First-principles data

* BiAs5Se6Te3 (P3m1), on the lattice of BiSb5Se6Te3: rev-vdW-DF2 (remark: doubtful: the gap is so narrow that the bands may be crossed or inverted) computed band gap 0.1 eV
* Ag5Cu3 (Amm2), +0.8% uniaxial strain along [010]: DFT (r2SCAN) computed band gap 0.0 eV
* BeCd3SeTe3 (Cm): PBEsol+D3(BJ) computed band gap 0.7 eV
* LaBi (Fm-3m): hybrid DFT (HSE06) computed band gap 0.0 eV; vs lab value: band gap = 0 eV (NaCl type, a metal, no gap)